ScAs2O4Cl (Amm2)
functional: r2SCAN
average volume per atom: 14.2 A^3/atom

CdBr2 (P-3m1, trigonal)
functional: HSE06
calculated smallest direct band-gap energy Eg,dir: 4.21 eV
expt.: CdBr2 (R-3m): band gap = 4.5 eV

MnP-type NiSi (Pnma)
functional: r2SCAN
density ρ: 6.06 g/cm3
energy above the convex hull of competing phases: -28 meV/atom
cohesive energy of the solid: 5.14 eV atom⁻¹
DOS at EF: 0.25 per eV per atom
expt.: density = 5.86 g/cm³ (B31 (MnP type))

Ti2Nb7S (Amm2, orthorhombic)
functional: r2SCAN
average volume per atom: 17.4 A^3/atom